We ran PET-OMAD-S (machine-learned potential) on rhombohedral WNbTa₂Se₆ (space group R3, no. 146) (remark: without LO-TO splitting) and found that its highest zone-center phonon frequency is 283 cm-1.

We ran PET-OMAD-S (machine-learned potential) on rhombohedral AgPt₃PdSr (space group R3m, no. 160) and found that its volume is 18.0 Å³/atom.

When tetragonal ordered Ta₄AlSi₀.₅Ge₀.₅ (space group P422, no. 89) is calculated with DFT-LDA, the formation energy is -0.32 eV/atom.

We ran r2SCAN meta-GGA on hexagonal ZnV₄C₂P (space group P-6m2, no. 187) (with the lattice vectors of V₄AlC₂P) and found that its phonon-limited resistivity at 300 K is 37.3 μΩ cm.